DFT results

r2SCAN predicts that Fe on B's site at the As core of the 90° Shockley partial in BAs (F-43m) (Burgers vector 1/6⟨112⟩, line along ⟨110⟩, glide plane (111), core structure: glide set, with the double-period reconstruction, one defect per 13.5 Å of line) (remark: an electronic state is unsure) has a distance between Fe and its closest neighboring atom at the core, charge -2 of 2.25 Å, a Löwdin atomic charge of Fe at the dislocation core (defect charge state -2) of 0.76 e, a Hirshfeld-projected atomic moment of iron at the dislocation core for defect charge -2 of 2.59 Bohr magnetons, a distance from the dislocation core center to the most stable site, q = -2 of 0.4 Å and an excess Voronoi volume of its most stable site in the clean dislocation core, for charge state -2 of 1.9 %. r2SCAN predicts that an extra Fe atom in fluorosilicate glass (SiOF) with 7% F (charge +2, mean over cells' lowest sites) (remark: this method missed its lab check; the glass is a bond-switching model) has a distance from Fe to its nearest neighbor of 2.01 Å.